First-principles data

Task: estimate the B2GP-PLYP-D3(BJ)//ωB97X-D3(BJ) result for the gas-phase dissociative ionization e⁻ + ZrCp2Me → ZrCpMe + Cp⁺ + 2 e⁻ (remark: not checked against measurements).
Answer: thermochemical threshold at 0 K 13.07 eV